According to HSE06, Br on the O site in HfZrO4 (Cmmm) (at the 4g position coordinated by 1 Hf and 2 Zr atoms, mean bond length 2.10 Å) has a distance from the Br atom to its nearest neighbour, Hf (charge +1) of 2.49 Å, a displacement of the Br atom from the lattice site (charge +1) of 0.45 Å, a distance from the Br atom to its nearest neighbour, Hf (charge 0) of 2.49 Å, a displacement of the Br atom from the lattice site (charge 0) of 0.38 Å, a distance from the Br atom to its nearest neighbour, Hf (charge -1) of 2.49 Å and a displacement of the Br atom from the lattice site (charge -1) of 0.32 Å.